Crystal & Functional & Remark & Result \\
\hline
Cu_1 on W(100) & r2SCAN+rVV10 & the slab's magnetism may be an artefact & minimum adatom–W distance in the ground-state adsorption geometry 2.59 Å; vertical adatom height in the most favourable adsorption site, referenced to the clean surface's outermost atom 1.26 Å; Bader charge q in the most favorable site -0.44 e; adatom local spin magnetic moment, magnitude, by Hirshfeld analysis at the energetically most favorable site 0.00 μB \\
single adatom of Ru on Cu(111) with one quarter of its top-layer sites taken by W & PBEsol & the adatom is metastable, as it's lower once it enters or rearranges the surface; the added element's arrangement is assumed & minimum adatom–W distance in the ground-state adsorption geometry 2.16 Å; vertical adatom height in the most favourable adsorption site, referenced to the clean surface's outermost atom 1.75 Å; Bader charge q in the most favorable site -0.15 e; adatom local spin magnetic moment, magnitude, by Hirshfeld analysis at the energetically most favorable site 0.00 μB \\
lone Cu adatom on the bare (001) facet of tetragonal W$_2$N (isotypic with β-Mo$_2$N) & rev-vdW-DF2 & the surface is metastable, as it has a lower form & shortest distance to an W atom at the transition state of the lowest-barrier hop 2.43 Å; adatom z coordinate at the saddle point of the easiest hop, with the clean surface's topmost atom at z = 0 2.07 Å; Bader charge at the saddle point of the lowest-barrier hop -0.18 e; magnitude of the adatom's Hirshfeld spin moment at the transition state of the lowest-barrier hop 0.00 μB \\
a single Cu adatom on one layer of pseudomorphic W on Mo(110) & r2SCAN+rVV10 & the added element's arrangement is assumed & minimum adatom–W distance in the ground-state adsorption geometry 2.49 Å; vertical adatom height in the most favourable adsorption site, referenced to the clean surface's outermost atom 1.89 Å; Bader charge q in the most favorable site -0.22 e; adatom local spin magnetic moment, magnitude, by Hirshfeld analysis at the energetically most favorable site 0.00 μB \\